Computed values

With HSE06, we obtain for HfIrCu (Cmcm, #63) (remark: without LO-TO splitting) a highest phonon wavenumber at q = 0 (without LO–TO splitting) of 232 cm⁻¹. With r2SCAN, we obtain for Sc<sub>3</sub>Si (P6<sub>3</sub>/mmc, #194) a ρ of 3.401 g cm⁻³, a mean nearest-neighbour distance of 2.949 angstrom, a lattice parameter along the a axis of 6.166 angstrom, a unit cell dimension c of 4.832 angstrom and a ⟨d<sub>NN</sub>⟩ (Si site, 12-fold coordination) of 3.020 angstrom. Calculations on CuZn<sub>2</sub>Ga (P4/mmm, #123) with PET-MAD-S 1.6 (machine-learned potential) yield a cell volume per atom of 14 Å³ per atom. With PET-OMAD-S (machine-learned potential), we obtain for Zr<sub>2</sub>ZnIn (Pmmm, #47) (remark: without LO-TO splitting) a highest phonon wavenumber at q = 0 (without LO–TO splitting) of 197 cm⁻¹. Calculations on Ga<sub>3</sub>Al<sub>2</sub>P<sub>2</sub>Sb<sub>3</sub> (R3m, #160) with B3LYP yield a cell volume per atom of 26 Å³ per atom. Calculations on L10 PtPd with PBEsol yield a DOS near E<sub>F</sub> (about ±0.2 eV) of 1.811 states/eV per atom, an average Fermi velocity of 3.455 10⁵ m/s, a ħω_p (directional average) of 7.840 eV, a bare in-plane plasma frequency ω<sub>p</sub>,ab of 7.962 eV, a c-axis unscreened plasma energy of 7.589 eV and a direction-averaged ρλ of 3.999 10⁻¹⁶ Ω m². Calculations on CaAg2AlS4 (I-42m) with HSE06 (remark: doubtful: it includes the strain energy of another functional's geometry) yield a ΔH<sub>f</sub> of -0.9 eV per atom. Calculations on Rb<sub>4</sub>H<sub>3</sub>Cl (Pm-3m, #221) with PET-OMAD-S (machine-learned potential) yield a compression modulus of 12 GPa. With r2SCAN, we obtain for SrMgLa<sub>2</sub> (Pmm2, #25) (at the lattice parameters of CaMgLa<sub>2</sub>) a mean nearest-neighbour distance of 3.402 angstrom and a ⟨d<sub>NN</sub>⟩ (Sr site, 12-fold coordination) of 3.739 angstrom. Calculations on GeSb3 (R-3m) with SevenNet-l3i5 (machine-learned potential) (remark: without LO-TO splitting) yield a highest phonon wavenumber at q = 0 (without LO–TO splitting) of 153 cm⁻¹. With r²SCANh, we obtain for MgHg<sub>4</sub>S<sub>3</sub>Te<sub>2</sub> (I-4m2, #119) a computed min. direct gap of 0.647 eV. Calculations on RbTlPdF<sub>3</sub>Br (Pm, #6) with r²SCAN+SOC yield a ΔH<sub>f</sub> of -1.8 eV per atom. Calculations on half-Heusler ScPtSb (F-43m, #216) with PBEsol yield a compression modulus of 126 GPa. Calculations on SrAgAuGe<sub>2</sub> (I-4m2, #119) with HSE06 (remark: without LO-TO splitting) yield a highest phonon wavenumber at q = 0 (without LO–TO splitting) of 223 cm⁻¹. Calculations on NbVMo<sub>2</sub> (Fm-3m, #225) with r2SCAN yield a lattice parameter along the a axis of 6.282 angstrom, a ρ of 8.994 g cm⁻³ and a mean nearest-neighbour distance of 2.720 angstrom. With optPBE-vdW, we obtain for Ti2RhZn (Fm-3m) (on the lattice of Sc2RhZn) a DOS near E<sub>F</sub> (about ±0.2 eV) of 1.423 states/eV per atom and an average Fermi velocity of 1.990 10⁵ m/s. Calculations on MgCd<sub>2</sub>Hg<sub>2</sub>Se<sub>5</sub> (I-4m2, #119) with HSE06 yield a computed min. direct gap of 0.980 eV. Calculations on AlB2-type TiB2 (P6/mmm) with LDA yield a DOS near E<sub>F</sub> (about ±0.4 eV) of 0.143 states/eV per atom. With PBEsol, we obtain for AgCuZnSiS<sub>4</sub> (I-4, #82) a Debye characteristic temperature from elastic data of 321.9 K. With rev-vdW-DF2, we obtain for ZrMnCoGe (F-43m, #216) ((001) in-plane biaxial strain of +3%) a cell volume per atom of 14 Å³ per atom. With PBEsol+D3(BJ), we obtain for Cd<sub>5</sub>S<sub>2</sub>Te<sub>3</sub> (Imm2, #44) (remark: doubtful: it includes the strain energy of another functional's geometry) a ΔH<sub>f</sub> of -0.4 eV per atom. Calculations on Rb<sub>2</sub>MoH<sub>4</sub>Br<sub>2</sub> (I4/mmm, #139) with PBEsol yield a stiffness matrix element C44 of 0.27 GPa. With r²SCANh, we obtain for Sr3Mg2As4 (C2/m) a cell volume per atom of 27 Å³ per atom. Calculations on K<sub>2</sub>TiRuF<sub>6</sub> (Fm-3m, #225) with PBEsol (remark: doubtful) yield a cell volume per atom of 15 Å³ per atom.